Crystal; Case; Method; Result
substitutional Pd at the Co site 0.9 Å below the Co/Si-terminated CoSi(100) surface; -; rev-vdW-DF2; "height of Pd relative to the top atomic plane of the clean surface -0.66 angstrom; off-site displacement of Pd 0.22 angstrom; distance from the palladium atom to its nearest silicon neighbor 2.43 angstrom; distance from the palladium atom to its nearest cobalt neighbor 2.72 angstrom; Bader effective charge of Pd -0.70 e; greatest distance moved by a host atom 0.21 angstrom"
Pd_Ti defect 5.1 Å beneath the Si/Ti-terminated (210) surface of TiSi; a > c > b; rev-vdW-DF2; "height of Pd relative to the top atomic plane of the clean surface -5.13 angstrom; off-site displacement of Pd 0.05 angstrom; distance from the palladium atom to its nearest silicon neighbor 2.51 angstrom; Bader effective charge of Pd -0.57 e; greatest distance moved by a host atom 0.05 angstrom"
Pd in place of one Zr atom 4.3 Å below the Si-terminated ZrSi2(021) surface; axes c < a < b; rev-vdW-DF2; "height of Pd relative to the top atomic plane of the clean surface -4.81 angstrom; off-site displacement of Pd 0.68 angstrom; distance from the palladium atom to its nearest silicon neighbor 2.42 angstrom; Bader effective charge of Pd -0.67 e; greatest distance moved by a host atom 0.18 angstrom"
Mo/Si-terminated tetragonal MoSi2(110) with one Si atom 4.5 Å below the surface replaced by Pd; -; rev-vdW-DF2; "height of Pd relative to the top atomic plane of the clean surface -4.53 angstrom; off-site displacement of Pd 0.09 angstrom; distance from the palladium atom to its nearest silicon neighbor 2.51 angstrom; distance from the palladium atom to its nearest molybdenum neighbor 2.71 angstrom; Bader effective charge of Pd -0.71 e; greatest distance moved by a host atom 0.16 angstrom"